Computed values

With PET-OMat-S (machine-learned potential), we obtain for trigonal CNbPbSn [P3m1, no. 156] (remark: without LO-TO splitting) a highest-frequency Γ mode without LO–TO splitting of 626 cm-1.
Calculations on rock-salt stannous selenide [Fm-3m, no. 225] with DFT (PBEsol) (remark: without LO-TO splitting) yield a highest-frequency Γ mode without LO–TO splitting of 35 cm-1.
With PBE+D3, we obtain for hexagonal BaBiLi [P-62m, no. 189] (+2% uniaxial strain along [0001], other dimensions held) (remark: without LO-TO splitting) a highest-frequency Γ mode without LO–TO splitting of 247 cm-1.
With DFT (PBEsol), we obtain for rhombohedral GeN4Sn2 [R3m, no. 160] (remark: without LO-TO splitting) a highest-frequency Γ mode without LO–TO splitting of 787 cm-1.
With MACE-MPA-0 (machine-learned potential), we obtain for MoGePt [I4mm] (remark: doubtful: it relaxed to a cell whose proportions differ from the given one's by over 8%; without LO-TO splitting) a highest-frequency Γ mode without LO–TO splitting of 155 cm-1.
With DFT (PBEsol), we obtain for tetragonal MoO6W [P4mm, no. 99] (-1.6% biaxial strain in the (001) plane) (remark: without LO-TO splitting) a highest-frequency Γ mode without LO–TO splitting of 1060 cm-1.
With MEAM (force field), we obtain for cubic titanium(IV) carbide (+2% uniaxial strain along [001], other dimensions held) (remark: without LO-TO splitting) a highest-frequency Γ mode without LO–TO splitting of 712 cm-1.
Calculations on tetragonal hafnium zirconate [P-4m2, no. 115] (at 12 GPa) with PET-OMat-S (machine-learned potential) (remark: without LO-TO splitting) yield a highest-frequency Γ mode without LO–TO splitting of 684 cm-1.